[MACE-MPA-0+D3(BJ) (machine-learned potential)] ordered Sn0.5Ge0.5O2 (space group Pmn21), uniaxially strained by +0.5% along [100]: strain energy = 0.226 meV per atom, uniaxial stress σ (positive in tension) = 1.374 GPa
[GGA-PBE] CuZnAlSb2 (space group Pmmm): crystal density = 6.095 g/cm3, mean distance to the closest neighbouring atom = 2.693 Å, a-axis length = 3.175 Å, lattice parameter b = 4.021 Å, c-axis lattice parameter = 8.526 Å, ⟨d⟩ from the Sb site to its 6 NNs = 2.899 Å